crystal	symmetry	case	theory	remark	formation energy [eV]
In5NAs4	I-4	neutral missing In atom (next to 1 N), supercell size: 30 atoms, reference: pure elements	rev-vdW-DF2	doubtful: it includes the strain energy of another functional's geometry	2.98
MgGeNb2O8	Cm	neutral missing O atom (site 4 of 8), supercell size: 36 atoms, reference: pure elements	HSE06	-	5.77
Sr3Ta2TiO9	P-3m1	neutral Sr vacancy (site 1 of 2), 45-atom cell, from the pure elements	MS-PBEl	doubtful: it includes the strain energy of another functional's geometry	1.21
SnZnO3	R32	neutral interstitial F, supercell size: 40 atoms, reference: pure elements	SevenNet-l3i5 (machine-learned potential)	-	0.18